First-principles data

Task: estimate the HISS result for H at an interstitial site in amorphous Ga-Zn oxide (Ga:Zn = 2:1 at. ratio) (sample #5, 168 atoms) (remark: a learned potential made the glass; the activation energy is too high, to judge by measurements).
Answer: activation energy for long-range migration out of the deepest trap site, charge +1 1.33 eV